With DD-PBE0 on HSE06 geometries, we obtain for the Hf_Ge–Hf_Ge center in α-quartz GeO2 (space group P3121) (charge state +1, total spin 1/2, approximate point group C1) (remark: a lower, rearranged state exists) a total germanium spin population of 0.00 electrons, a total hafnium spin population of -0.03 electrons and a total oxygen spin population of 1.03 electrons.